crystal; space group; theory; remark; ΔE_mix vs. I4/mcm InTe and I4/mcm InS [meV/atom]
ordered InTe0.5S0.5; Ima2, No. 46; HISS; doubtful: the cell and its end members may not have kept one structure; 25.92
ordered InTe0.75S0.25; Fmm2, No. 42; r2SCAN-L; doubtful: the cell and its end members may not have kept one structure; 18.19